Simulation summary

We ran DFT-HSE06 on TlLa2NaSe3S (C2/m, #12) (C2/m ordering, 42% unlike pairs) and found that its formation energy is -1.79 eV per atom. When Cd5ZnSe3Te3 (Pm, #6) is calculated with DFT-HSE06, the formation energy is -0.65 eV per atom. We ran MACE-MPA-0 (machine-learned potential) on Pt5PdB2 (Immm, #71) and found that its formation energy is -0.21 eV per atom. When Ni5Mg (P-62m, #189) is calculated with MS-PBEl (remark: doubtful: it includes the strain energy of another functional's geometry), the formation energy is 0.01 eV per atom. We ran BEEF-vdW on IrZnCl6 (R-3, #148) (remark: doubtful: it includes the strain energy of another functional's geometry) and found that its formation energy is -0.68 eV per atom. We ran vdW-DF-C09 on Ni3Mn8Nb (P3m1, #156) (remark: doubtful: it includes the strain energy of another functional's geometry) and found that its formation energy is 0.05 eV per atom. We ran DFT-PBEsol on TiHf3C2Te2 (P-3m1, #164) and found that its formation energy is -0.90 eV per atom. We ran r2SCAN+D4 on C26H16Se2 (P2/c, #13) and found that its formation energy is 0.01 eV per atom. We ran DFT (LDA) on dicobalt germanide (Pnma, #62) (FM ordering) (remark: doubtful: it includes the strain energy of another functional's geometry) and found that its formation energy is -0.26 eV per atom. When NbTlNa2O4 (I-42m, #121) is calculated with optB86b-vdW (remark: doubtful: it includes the strain energy of another functional's geometry), the formation energy is -2.06 eV per atom. We ran SOGGA on BiAlCa2O6 (Fm-3m, #225) and found that its formation energy is -2.21 eV per atom. We ran TM on HgCd2MgSe4 (P3m1, #156) and found that its formation energy is -0.60 eV per atom. When Al7As3Sb4 (R3, #146) is calculated with DFT-PBEsol, the formation energy is -0.23 eV per atom. When Zn3Be2S4Te (R3m, #160) is calculated with WC (remark: doubtful: it includes the strain energy of another functional's geometry), the formation energy is -0.74 eV per atom. When molybdenum(IV) sulfide (C2/m, #12) is calculated with DFT-HSE06 (remark: doubtful: it includes the strain energy of another functional's geometry), the formation energy is -0.73 eV per atom. In the lab, MoS2 (P63/mmc) shows a formation enthalpy of -65.8 kcal/mol (298 K). When Zr4CoGa3 (Pmm2) is calculated with BEEF-vdW (remark: doubtful: it includes the strain energy of another functional's geometry), the formation energy is -0.49 eV per atom.